| formula | system | method | remark | result |
|---|---|---|---|---|
| In-Ga-O in the amorphous phase (In:Ga at. ratio 1:5) | O atom (of a hydroxyl; neighbours Ga at 1.87 Å (which has 4 O), Ga at 2.06 Å (5 O); H at 0.972 Å; 0.97 Å from the defect) at interstitial H (charge +1; as a hydroxyl; nearest metals Ga at 2.4 Å, Ga at 2.5 Å, Ga at 2.6 Å, Ga at 2.8 Å and Ga at 3.1 Å) | HSE06 ΔSCF on r²SCAN geometries | a learned potential made the glass; includes a lasting rearrangement of the glass; without the cell's charged background, about 0.2 eV higher per unit of positive charge | O 1s core-level shift (CLS) from the mean O binding energy in the pristine film 1.05 eV |
| amorphous HfO₂ on an amorphous Al₂O₃ substrate | O atom (bonded to 3 Hf at 2.06 to 2.12 Å; 1.5 Å from the defect's centre; 5.9 Å into the amorphous HfO2 from the other interface) at interstitial H (charge +1; 4.7 Å into the amorphous HfO2 from the interface) in a stack | r²SCAN ΔSCF on HSE06 geometries | atoms' shifts narrowly missed their lab check; one small model of the interface | O 1s core-electron binding energy shift (ΔCEBE), zeroed at the interior average of the amorphous HfO₂ film without the defect 0.29 eV |
| (101)-oriented α-cristobalite SiO₂ with a single-silanol surface concentration of 4.9 × 10¹⁴ cm⁻² | O atom (in C4H13N2OV; bonded to H and V; accepting 2 H bonds from O) of the adsorbed product of the step O-V(NMe2)3* + H2O → O-V(NMe2)2(OH)* + HNMe2 (earlier: V(NMe2)4 binds at O-H and loses NMe2 as HNMe2), at a coverage of 0.61/nm² | HSE06 ΔSCF on r²SCAN+rVV10 geometries | not checked against measurements; the product may have lower forms | O 1s binding energy shift relative to O bonded to 2 H in gas-phase H₂O -2.08 eV |
| clean a-HfO₂ slab | O atom (in OH; bonded to H, and to Hf of the surface; accepting an H bond from O) of reacted H2O (split into OH (on Hf) and H (on O)), at a coverage of 0.84/nm² | PBEsol ΔSCF on r²SCAN+rVV10 geometries | not checked against measurements; one small patch, and a learned potential made the glass; other products may be lower | O 1s binding energy shift relative to O bonded to 2 H in gas-phase H₂O -3.08 eV |
| (110)Si/SiO₂ structure | added O atom (bonded to 2 Si at 1.61 to 1.62 Å with an angle of 160°; 7.9 Å into the Si from the interface) at interstitial O (charge 0; 7.9 Å into the Si from the interface) in a stack | HSE06 ΔSCF | atoms' shifts narrowly missed their lab check; one small model of the interface; includes this model's interface dipole | O 1s core-electron binding energy shift (ΔCEBE), zeroed at the interior average of the amorphous SiO₂ film without the defect -1.70 eV |
| CoSi₂(111) (bare, Si-Co-Si termination) | O atom (in Cl2OW; bonded to W, and to Si and Co of the surface) of reacted WOCl4 (split into Cl2OW (on Co and Si), Cl (on Si) and Cl (on Co and Si)), at a coverage of 0.91/nm² | RPBE ΔSCF on r²SCAN+rVV10 geometries | not checked against measurements; other products may be lower | O 1s binding energy shift relative to O bonded to W in gas-phase WOCl₄ (work function of the adsorbate-free surface added) -2.81 eV |
| In-Zn-O in the amorphous phase (In:Zn at. ratio 2:1) | O atom (neighbours Zn at 2.06 Å (which has 4 O), In at 2.14 Å (6 O), In at 2.28 Å (6 O), In at 2.28 Å (6 O); 2.49 Å from the defect) at interstitial H (charge -1; as H on metal; nearest metals Zn at 1.7 Å, In at 1.9 Å, In at 2.7 Å, In at 3.1 Å and In at 3.2 Å) | r²SCAN ΔSCF | not checked against measurements; a learned potential made the glass; usually not the lowest form at this charge; without the cell's charged background, about 0.2 eV higher per unit of positive charge | O 1s core-level shift (CLS) from the mean O binding energy in the pristine film -0.71 eV |
| amorphous In-Ga oxide (In:Ga = 3:1) | O atom (neighbours In at 2.12 Å (which has 5 O), In at 2.16 Å (5 O), In at 2.27 Å (5 O), In at 2.34 Å (4 O); 3.14 Å from the defect) at an O vacancy with one H 2.3 Å away (charge -1; as H on metal; the missing O was bonded to 4 In; the metals nearest to the vacant site are Ga at 1.6 Å, In at 2.2 Å, In at 2.3 Å, In at 2.6 Å and In at 3.7 Å) | HSE06 ΔSCF on r²SCAN geometries | not checked against measurements; a learned potential made the glass; it may ionize in a larger cell; metals trap two of the electrons, and in HSE06 such forms are almost never as stable as charge +1; without the cell's charged background, about 0.2 eV higher per unit of positive charge | O 1s core-level shift (CLS) from the mean O binding energy in the pristine film 0.08 eV |
| hydroxylated m-ZrO₂(1̄11) slab with 4.5 bridge-bonded OH per nm² of surface | O atom (in C6H17HfN2O; bonded to H and Hf, and to Zr of the surface) of the adsorbed product of the step O-Hf(NEtMe)3* + H2O → O-Hf(NEtMe)2(OH)* + HNEtMe (earlier: Hf(NEtMe)4 binds at O-H and loses NEtMe as HNEtMe), at a coverage of 0.75/nm² | HSE06 ΔSCF on r²SCAN+rVV10 geometries | not checked against measurements; the product may have lower forms | O 1s binding energy shift relative to O bonded to 2 H in gas-phase H₂O -3.11 eV |
| HfO2/SiO2 on Si(001) | O atom (bonded to 2 Si at 1.62 Å with an angle of 147°; 3.4 Å from the defect's centre; 2.5 Å into the amorphous SiO2 from the Si/SiO2 interface at the channel's upper face) at a Si dangling bond (backed by two Si and one O) with added NH2 (charge 0; 0.2 Å into the amorphous SiO2 from the Si/SiO2 interface at the channel's upper face) in a stack | PBEsol ΔSCF on HSE06 geometries | atoms' shifts narrowly missed their lab check; one small model of the interface | O 1s core-level shift relative to the same atom in the defect-free structure 0.11 eV; O 1s initial-state shift referenced to the same atom without the defect 0.18 eV; final-state contribution to the O 1s core-level shift relative to the same atom without the defect -0.07 eV |
| hydroxylated α-Al₂O₃(0001) slab carrying 15.3 bridging OH groups per square nanometer of surface | O atom (in C4H10AlO3; bonded to H, O and Al; donating an H bond to O) of the adsorbed product of the step O-AlEt2* + O3 → O-AlEt(CH2CH2-OOOH)* (earlier: AlEt3 monomer binds at O-H and loses Et as C2H6), at a coverage of 0.73/nm² | PBEsol ΔSCF on r²SCAN+rVV10 geometries | not checked against measurements; the product may have lower forms; less sure, as electrons probably drifted into a level that the hole pulls down | BE(O 1s) − BE(O 1s, O bonded to O in O₃ gas) -4.13 eV |
| amorphous In-Ga oxide (In:Ga = 2:1) | O atom (neighbours In at 2.16 Å (which has 5 O), In at 2.17 Å (5 O), In at 2.21 Å (5 O), In at 2.31 Å (6 O); 2.88 Å from the defect) at an O vacancy holding two H (charge 0; as two H on metals; the missing O was bonded to 4 In; nearest metals In at 2.2 Å, In at 2.2 Å, In at 2.3 Å, In at 2.4 Å and Ga at 3.7 Å) | r²SCAN ΔSCF | not checked against measurements; a learned potential made the glass | O 1s core-level shift (CLS) from the mean O binding energy in the pristine film 0.40 eV |